Simulation summary

| Crystal | Symmetry | Case | Theory | Remark | Result |
|---|---|---|---|---|---|
| MoTi<sub>4</sub>GeSi<sub>2</sub> | Imm2 | - | PBEsol | - | cell volume per atom 14.7 Å³ per atom |
| PdCo<sub>4</sub>Fe | P3m1 | - | PET-OMat-S (machine-learned potential) | without LO-TO splitting | ω<sub>max</sub>(Γ) 273 cm^-1 |
| MnCu3Te2Se2 | Cmm2 | - | HSE06 | - | theoretical band gap 0.00 eV |
| Ge<sub>7</sub>Si<sub>6</sub>C | R3m | at 8 GPa | r2SCAN | - | volume change -7.430 % |
| Fe2RuAl3 | P4/mmm | - | PET-OMat-S (machine-learned potential) | - | cell volume per atom 12.6 Å³ per atom |
| NiMnGe | P6<sub>3</sub>/mmc | moments aligned ↑↑↓↓ | HSE06 | - | max. atomic spin moment m<sub>s</sub> 3.856 μB |
| H-type La2Si2O7 | P-1 | +1.5% uniaxial strain along [010] | r2SCAN | - | theoretical minimum direct band gap 5.349 eV |
| CuH4WNTe4 | I-4 | - | MACE-MPA-0+D3(BJ) (machine-learned potential) | - | Hill-averaged shear modulus G<sub>H</sub> 10.00 GPa; Hill-averaged Young's modulus 26.97 GPa; elastic constant C<sub>11</sub> 39.81 GPa; elastic constant C<sub>12</sub> 23.54 GPa; elastic constant C<sub>13</sub> 20.74 GPa; elastic constant C<sub>33</sub> 61.11 GPa |
| strontium hexafluoroplumbate (SrPbF<sub>6</sub>) | R-3 | - | LDA (VWN) | - | theoretical band gap 2.88 eV |
| AlGa<sub>7</sub>Te<sub>3</sub>Se<sub>5</sub> | P3m1 | at 8 GPa | HSE06+D3 | - | cell volume per atom 22.7 Å³ per atom |
| PtBaTeO<sub>6</sub> | P312 | - | r2SCAN | - | unit-cell edge length a 5.260 Å; c 5.821 Å; mass density 6.620 g/cm³; mean distance to the closest neighbouring atom 2.036 Å |
| C<sub>10</sub>H<sub>4</sub>Sb<sub>2</sub>S<sub>2</sub> | P2<sub>1</sub>/c | - | HSE06+D3(BJ) | doubtful | theoretical band gap 0.32 eV |
| Cs<sub>2</sub>N<sub>3</sub>I | P4/mbm | - | PBEsol | - | cell volume per atom 29.2 Å³ per atom |
| NbAu | Pnma | - | HSE06 | - | cell volume per atom 17.6 Å³ per atom |
| C6H12Bi2O8 | P-1 | - | rVV10 | - | softest optical mode frequency at q = 0 (negative if unstable) 29.11 cm^-1 |
| Ti6AgSe8 | R-3 | - | HSE06 | - | density of states within about 0.4 eV of the Fermi energy 0.454 states/eV per atom |